Within transition-state theory on r²SCAN+rVV10, the reaction Si-CH3 + H2S → Si-SH + CH4 of one molecule with one Si-CH3 bond in organosilicate glass (SiCOH) with CH3/Si = 1/3 (Si30C10O55H30 model) (at a typical Si–C linkage of 1.84 Å, target Si bonded to 3 O and 1 C, leaving C to 3 H and 1 Si, with Si–C–X angles of 110°, 111° and 111°) (remark: not checked against measurements; the glass is a bond-switching model; the saddle has a second imaginary mode; no tunnelling or back reaction) is found to have a pre-exponential factor including the ZPE term at 900 °C (log10 of the value in s⁻¹) of 11.5. Within optB88-vdW//rev-vdW-DF2, an adlayer of CO on Al/Cu-terminated θ-CuAl2(101) (periodic surface cell of 1.41 square nanometres) (remark: not checked against measurements; the surface itself rearranges) is found to have an average chemisorption or physisorption energy per adsorbate at 8.5 per nm², negative if bound of -0.83 eV, an average chemisorption or physisorption energy per adsorbate at 10.7 per nm², negative if bound of -0.77 eV and an average chemisorption or physisorption energy per adsorbate at 12.8 per nm², negative if bound of -0.71 eV. Within HSE06, a near-interface O vacancy in polar-face SiO2/4H-SiC interface model 3 (0.6 Å into the amorphous SiO2 from interface 2, the C face, (000-1), of 4H-SiC against SiO2, at a site bonded to 1 C + 1 Si, Fermi level at the VBM of 4H-SiC, against O2 molecules) (remark: one site in one model; not checked against measurements) is found to have a formation energy (q = +1) of 3.69 eV. one hydrogen atom introduced into the amorphous Ru70Ta30 structure (in one cell, at the most stable site, with nearby atoms Ru 1.87, Ru 2.07, Ru 2.08, Ru 2.09, Ta 2.23, Ta 2.68 Å away, without zero-point energy) was studied in PBEsol on rescaled r²SCAN geometries (remark: the same calculation in r2SCAN missed its lab check on diffusion barriers; a learned potential made the glass), where its ΔE_sol per atom from H2(g) at the lowest-energy site equals -0.49 eV. Within r²SCAN+rVV10, a 3-atom Rh cluster on the bare m-ZrO2(-111) surface (lowest-energy geometry found, no chemical reaction with the support) (remark: this method missed its lab check) is found to have a ΔE per atom relative to bulk metal of 2.29 eV and a cluster binding energy per atom with respect to atoms in vacuum (> 0 if bound) of 3.50 eV. Within PBEsol, Ag migration along the hcp Ru (10-11)[1-210] symmetric tilt GB (remark: the same calculation in r2SCAN missed its lab check) is found to have a segregation energy, E_seg, with respect to the most stable bulk site in Ru (negative for attraction) of -0.30 eV. Within binary-encounter-Bethe (BEB) theory on G0W0 levels//ωB97X-D3(BJ), gaseous La(OH)2 (name: dihydroxolanthanum) (remark: not checked against measurements) is found to have a rate coefficient for ionization by electron impact (Maxwell–Boltzmann distribution, k_BT_e = 2 eV) of 3.7e-15 m³/s, a rate coefficient for ionization by electron impact (Maxwell–Boltzmann distribution, k_BT_e = 3 eV) of 1.2e-14 m³/s, a rate coefficient for ionization by electron impact (Maxwell–Boltzmann distribution, k_BT_e = 5 eV) of 3.8e-14 m³/s and a rate coefficient for ionization by electron impact (Maxwell–Boltzmann distribution, k_BT_e = 10 eV) of 1.2e-13 m³/s. The beryllium interstitial in zinc-blende BN (at the global minimum of its migration energy profile) was studied in PBEsol (remark: not checked against measurements), where its diagonal component of the isotropic elastic dipole tensor, P11 = P22 = P33 (charge state +2, EF at VBM, positive for lattice expansion) equals 16.3 eV. A surface Hf atom (bonded to 6 O, and to N of the adsorbate; 1.5 Å below the adsorbate-free surface's top heavy atom; one of 2 alike) beside the adsorbed product of the step O-Hf(NEtMe)3* + O → O-Hf(NEtMe)2(NMeCHMe)* + OH (earlier: Hf(NEtMe)4 binds at O-H and loses NEtMe as HNEtMe) on hydroxylated (-111) face of monoclinic-phase HfO2 bearing 2.3 terminal and 2.3 bridging OH groups per square nanometer (adsorption density 0.76 nm⁻²) was studied in r²SCAN+rVV10 (remark: the product may have lower forms), where its distance from Hf to its nearest bonded O neighbour equals 2.03 Å, its largest bond length d(Hf–O) equals 2.21 Å and its interatomic distance of the Hf-N bond (substrate to adsorbate) equals 2.38 Å. Within HSE06, C on Si's site with added H near the interface of Si4O5N2 on Si(001) (3.5 Å into the Si from interface 1) (remark: one site in one model; not checked against measurements) is found to have a reaction energy ΔE for passivation with a reservoir of H2 molecules (Fermi level in the middle of the silicon band gap, negative when exothermic) of 0.05 eV. the aqueous cleavage of the Ge-Ge bond of Ge(OGeH3)(GeH3)2-GeH3 (a cluster model of germanium under its native oxide) by HF (3 further explicit waters, etchant at 1 mol/L, direct path with no adduct) was studied in LC-ωPBE-D3(BJ)/SMD//B3LYP-D4 (remark: this method missed its lab check; ωB97M-V's barriers for Ge and SiGe are far above those from measured etch rates), where its Gibbs free energy of activation ΔG‡ at 25 °C for the greatest climb from the reactants or any previously reached minimum equals 155.7 kJ mol⁻¹ and its log10 k (Eyring, per bond, k in s⁻¹, 25 °C, 1 M etchant) equals -14.5. Within transition-state theory with Eckart tunneling on r²SCAN-D4//ωB97X-D3(BJ) (ωB97X-V for some structures), vapor-phase Si2H6 addition to WOF4 producing W(SiH3O)(SiH3)F4 (remark: not checked against measurements; may be far slower at low pressure) is found to have a log10 of the bimolecular rate constant in cm³/(molecule·s) at 100 °C (high-pressure limit) of -36.3, a log10 of the bimolecular rate constant in cm³/(molecule·s) at 200 °C (high-pressure limit) of -31.6, a log10 of the bimolecular rate constant in cm³/(molecule·s) at 300 °C (high-pressure limit) of -28.6 and a log10 of the bimolecular rate constant in cm³/(molecule·s) at 400 °C (high-pressure limit) of -26.4.